crystal  symmetry  case  functional  result
HfNi2Si2  I4/mmm, No. 139  +1.5% axial strain along [100] at fixed cross-section  HSE06  near-Fermi-level density of states (DOS, window half-width ≈ 0.2 eV) 0.321 states/eV per atom
Nb4V2Mo3  P-3m1  +1% biaxial strain in the (0001) plane  r2SCAN  near-Fermi-level density of states (DOS, window half-width ≈ 0.2 eV) 1.007 states/eV per atom; direction-averaged in-plane stress σip (positive for tension) 2.304 GPa